First-principles data

ZnAs2 (I4122) / HSE / total magnetic moment per atom: 0.0 μB/atom
FeCaC (P42/nnm) / r²SCAN / maximum on-site magnetic moment: 2.53 Bohr magnetons / magnetisation μ0M: 0.00 T / spin polarization ratio at the Fermi energy (absolute value): 0.00 % / E(lowest non-FM order) − E(FM): -247 meV per magnetic atom